Computed values

Within r²SCAN, harmonic, Rb2Sn3O7 [Pnma] (element: Rb) is found to have a single-axis r.m.s. atomic displacement √⟨u²⟩ of Rb at T = 298 K (r2SCAN meta-GGA) of 0.105 Å.